Computed values

amorphous indium gallium zinc oxide with an atomic ratio of In:Ga:Zn = 1:4:1, Ga atom (bonded to 5 O; 3.09 Å from the defect) at interstitial H (charge -1; as H on metal; nearest metals In at 1.8 Å, In at 3.0 Å, Ga at 3.1 Å, Ga at 3.2 Å and Ga at 3.2 Å) by r²SCAN (remark: such values missed their lab check; a learned potential made the glass; usually not the lowest form at this charge; includes a lasting rearrangement of the glass) => NQCC C_Q for Ga-71 -19.3 MHz, asymmetry ηQ of the quadrupole coupling tensor 0.63
bare cubic TaN(100), distorted, C atom (bonded to H and 2 C; C-C 1.37 to 1.46 Å) of intact adsorbed Pt(MeCp)Me3, coverage 0.65 per nm² by RPBE ΔSCF on r2SCAN+rVV10 geometries (remark: not checked against measurements; the thin slab distorts; the surface is metastable, as it has a lower form; partly dissociated, with a bond stretched by over 18%; the slab is probably too thin, so it may be 0.4 eV off) => core-level C 1s binding-energy shift (relative to C bonded to H, 2 C and Pt in gaseous Pt(MeCp)Me3, 1.43, 1.43 and 2.33 Å from its heavy neighbours, after adding the adsorbate-free surface's work function) -2.46 eV
Mo(PF3)2 adsorbed on Si-terminated Mo5Si3(110) by rev-vdW-DF2 (remark: this method missed its lab check) => reaction energy to form it from solid molybdenum and gaseous HF, PH3 and H2 -4.33 eV
Ir(C2H4)2Cp adsorbed on Ir(211) precovered with 7.7 O per nm², 1.82 nm² cell by rev-vdW-DF2 => shortest C–Ir bond length between adsorbate and surface 2.22 Å, maximum Ir-C bond length within the adsorbate 2.25 Å, r_max(C–C), adsorbate-internal bonds 1.49 Å
3-atom Mg cluster on the Co(0001) surface, lowest flat-lying form by RPBE => shortest intracluster Mg–Mg distance 3.12 Å, minimum distance to surface Co atoms 2.54 Å, net atomic charge summed over the cluster, Bader method 2.68 e, total Hirshfeld spin moment of the cluster 0.0 μ_B, adhesion energy from a single-point free-cluster reference at the supported geometry (positive if bound) 4.44 eV
Si3Ge (P-4m2) doped with indium to 3.8×10²⁰ cm⁻³ (3.12% of the germanium sites), ordered alloy, periodic array of neutral dopants, at the undoped r2SCAN lattice, no spin-orbit coupling by r²SCAN (remark: not checked against measurements) => Fermi level position below the valence band maximum of the undoped host at the same hole concentration with a jellium background 0.187 eV
gas-phase abstraction Rh(EtCp)(chd) + OH → Rh(cyclo[C(CH2CH2)CHCHCHCH])(chd) + H2O, chd: 1,3-cyclohexadiene by PW6B95-D3(BJ)//ωB97X-D3(BJ) (remark: the same calculation in ωB97M-V missed its lab check on transition metals' reaction enthalpies) => H(products) − H(reactants) at 298 K -67.5 kJ mol⁻¹
the second transition state in the aqueous oxidation of the Si-Si bond of SiH(OH)-SiH2 in the ring SiH(OH)(SiH2)5 (a cluster model of amorphous silicon) by HO2⁻, 3 further explicit waters, etchant at 1 mol/L, multistep oxidation; at this point: Si-O forms, Si-Si breaks, O-O breaks and H transfer by B3LYP-D4/C-PCM => Si–Si distance to the leaving group 2.529 Å, abs(ν_imag) 436 cm-1